Computed values

| compound | symmetry | case | theory | remark | CQ(¹⁴N) [MHz] | Voronoi spin population of the atom [electrons] |
|---|---|---|---|---|---|---|
| wurtzite AlN | P63mc | Ca on Al's site next to interstitial H, charge -1, spin 1/2, about Cs symmetry, nucleus: N with 3 Al at 1.82 to 1.85 Å and 1 Ca at 2.21 Å, 2.13 Å from the atom with the most spin, mean of 2 alike | r2SCAN on HSE06 geometries | this charge is never the stable one | -1.19 | 0.117 |